Simulation summary

Formula & Space group & Method & Remark & Energy relative to the composition-weighted average of CoAl and CoGa in their Pm$\bar{3}$m forms [meV per atom] \\
\hline
Co$_{3}$AlGa$_{2}$ & P$\bar{3}$m1 & LDA & doubtful: it includes the strain energy of another functional's geometry & -3.341 \\